TaNb2N3 in P-6m2, W substituting for Ta, 1 in 4
functional: r2SCAN meta-GGA
remark: doubtful: it includes the strain energy of another functional's geometry
substitution energy E$_{sub}$: 1.7 eV